{"formula": "V_O + NH complex near the a-SiO2/a-InGaZnO4 interface", "case": "in the amorphous SiO2, 0.3 Å away from interface 1", "xc": "HISS", "remark": "one site in one model; a metastable level in HSE06; the passivant doesn't stay bonded at the defect; includes a wider rearrangement of the stack; the same calculation in HSE06 missed its lab check", "transition level above valence band of amorphous InGaZnO4 (+2/+1) [eV]": 2.17}
{"formula": "carbon on the oxygen site with added hydrogen near the interface of a-HfO2 on a-InGaZnO4", "case": "in the amorphous InGaZnO4, 1.0 Å away from interface 2", "xc": "HISS", "remark": "one site in one model; the glass itself may hold the carrier; the passivant doesn't stay bonded at the defect; includes a wider rearrangement of the stack; an unsure charge correction; the same calculation in HSE06 missed its lab check", "transition level above valence band of amorphous InGaZnO4 (+7/+5) [eV]": 2.88}
{"formula": "titanium on the aluminum site with added hydrogen near the interface of a-Al2O3 on a-InGaZnO4", "case": "in the amorphous Al2O3, 1.3 Å away from interface 1", "xc": "HISS", "remark": "one site in one model; one charge is only metastable; the passivant doesn't stay bonded at the defect; its depth differs with its charge; the same calculation in HSE06 missed its lab check", "transition level above valence band of amorphous InGaZnO4 (+1/0) [eV]": 5.67}